DFT results

Task: estimate the ωB97M(2) with measured sublimation enthalpies result for the reaction MoCl5(g) + 5/2 H2(g) → Mo(s) + 5 HCl(g) (remark: the same calculation in ωB97M-V missed its lab check).
Answer: reaction enthalpy at 298 K -0.66 eV

Task: estimate the ωB97M-V with measured sublimation enthalpies and rev-vdW-DF2's formation energy of the solid result for the reaction 6 Al(C2H5)3(g) + Ru(CO)4(g) → RuAl6(s) + 9 C2H4(g) + 9 C2H6(g) + 4 CO(g) (remark: this method missed its lab check).
Answer: reaction enthalpy at 298 K -0.21 eV

Q: What does ωB97M-V with measured sublimation enthalpies give for the reaction Ir(acac)(CO)2(g) + 3 NH3(g) → Ir(s) + 3 HCN(g) + 4 CO(g) + 13/2 H2(g) (acac: acetylacetonate) (remark: this method missed its lab check)?
A: The reaction enthalpy at 298 K is 8.24 eV.

Q: What does CCSD(T) with measured sublimation enthalpies give for the reaction Ru(acac)2(CO)2(g) + 18 O3(g) → Ru(s) + 12 CO2(g) + 7 H2(g) + 18 O2(g) (acac: acetylacetonate)?
A: The reaction enthalpy at 298 K is -64.37 eV.

Q: What does ωB97M-V with measured sublimation enthalpies and rev-vdW-DF2's formation energy of the solid give for the reaction TiI4(g) + 4 SiHCl3(g) + 2 H2(g) → TiSi2(s) + 2 SiCl4(g) + 4 HCl(g) + 4 HI(g) (remark: this method missed its lab check)?
A: The reaction enthalpy at 298 K is 4.40 eV.

Q: What does ωB97M-V with measured sublimation enthalpies and rev-vdW-DF2's formation energy of the solid give for the reaction 7 AlH3(N(CH3)3)(g) + TiF4(g) → Al3Ti(s) + 4 AlH2F(g) + 7 N(CH3)3(g) + 13/2 H2(g) (remark: this method missed its lab check)?
A: The reaction enthalpy at 298 K is 2.23 eV.

Task: estimate the ωB97M-V with measured sublimation enthalpies and rev-vdW-DF2's formation energy of the solid result for the reaction IrH(PF3)4(g) + SiH3CH3(g) → IrSi(s) + 4 PF3(g) + 3/2 H2(g) + CH4(g) (remark: this method missed its lab check).
Answer: reaction enthalpy at 298 K 0.72 eV

Task: estimate the ωB97M(2) with measured sublimation enthalpies and rev-vdW-DF2's formation energy of the solid result for the reaction 3 Ir(CH2CHCH2)3(g) + 10 SiH2I2(g) → Ir3Si5(s) + 5 SiI4(g) + 9 CH3CHCH2(g) + 11/2 H2(g) (remark: the same calculation in ωB97M-V missed its lab check).
Answer: reaction enthalpy at 298 K -9.36 eV

Q: What does ωB97M(2) with measured sublimation enthalpies give for the reaction Rh(acac)3(g) + 7/2 CH3CH(CH3)OH(g) → Rh(s) + Hacac(g) + 7/2 CH3C(CH3)O(g) + 4 CH3CHO(g) + C2H4(g) (Hacac: acetylacetone (enol), acac: acetylacetonate) (remark: the same calculation in ωB97M-V missed its lab check)?
A: The reaction enthalpy at 298 K is 3.10 eV.

Task: estimate the ωB97M(2) with measured sublimation enthalpies and rev-vdW-DF2's formation energy of the solid result for the reaction Ni(iPr-dad)2(g) + 2 SiH3N(CH3)2(g) → NiSi2(s) + iPr-dad(g) + CH3CHCH2(g) + 5/3 CH2CCH2(g) + 4 HCN(g) + 26/3 H2(g) (iPr-dad: 1,4-diisopropyl-1,4-diazabutadiene) (remark: the same calculation in ωB97M-V missed its lab check).
Answer: reaction enthalpy at 298 K 9.25 eV

Task: estimate the CCSD(T) with measured sublimation enthalpies and rev-vdW-DF2's formation energy of the solid result for the overall reaction Pt(PF3)4(g) + (1/3) Si3H8(g) = PtSi(s) + 4 PF3(g) + (4/3) H2(g).
Answer: reaction enthalpy at 298 K 0.01 eV

Task: estimate the ωB97M(2) with measured sublimation enthalpies and rev-vdW-DF2's formation energy of the solid result for the reaction 2 Ru(tmm)(CO)3(g) + 3 SiH4(g) → Ru2Si3(s) + 4 C2H2(g) + 6 CO(g) + 8 H2(g) (tmm: trimethylenemethane) (remark: the same calculation in ωB97M-V missed its lab check).
Answer: reaction enthalpy at 298 K 8.21 eV

Q: What does ωB97M-V with measured sublimation enthalpies and rev-vdW-DF2's formation energy of the solid give for the reaction WCl6(g) + 7 SiHCl3(g) → WSi2(s) + 5 SiCl4(g) + 7 HCl(g) (remark: this method missed its lab check)?
A: The reaction enthalpy at 298 K is -0.72 eV.

Q: What does ωB97M-V with measured sublimation enthalpies and rev-vdW-DF2's formation energy of the solid give for the reaction Mo(N(CH3)2)4(g) + 2 SiH4(g) → MoSi2(s) + 4 CH3NCH2(g) + 6 H2(g) (remark: this method missed its lab check)?
A: The reaction enthalpy at 298 K is 0.16 eV.

Task: estimate the ωB97M(2) with measured sublimation enthalpies result for the reaction 1/4 [CuCl]4(g) + 1/2 H2(g) → Cu(s) + HCl(g) (remark: the same calculation in ωB97M-V missed its lab check).
Answer: reaction enthalpy at 298 K 0.22 eV